Crystal & Symmetry & Case & Method & Surface formation energy [J m-2] \\
\hline
(110) MgScIrNi surface & No. 216 & 6.6 Å thick layer & PET-OMat-S (machine-learned potential) & 1.5 \\